At the the study of adsorption in BEEF-vdW (on RPBE's structures) level, a MgNi2-type TaZn2(11-20) slab shows a Bayesian error estimate for the OH adsorption energy (BEEF-vdW) of 0.23 eV, a σ_BEEF-vdW(ΔE_ads(Cl)) of 0.15 eV and a BEEF-vdW ensemble uncertainty in the adsorption energy difference between Cl and OH of 0.11 eV.

At the the study of adsorption in BEEF-vdW (on RPBE's structures) level, a monoclinic Ti17Ta3PtAu11C16(001) slab (Cm) shows a Bayesian error estimate for the OH adsorption energy (BEEF-vdW) of 0.19 eV.

According to the study of adsorption in BEEF-vdW (on RPBE's structures), a tetragonal Cu4Be(110) slab (I4/m) has a Bayesian error estimate for the OH adsorption energy (BEEF-vdW) of 0.19 eV, a σ_BEEF-vdW(ΔE_ads(Cl)) of 0.14 eV and a BEEF-vdW ensemble uncertainty in the adsorption energy difference between Cl and OH of 0.13 eV.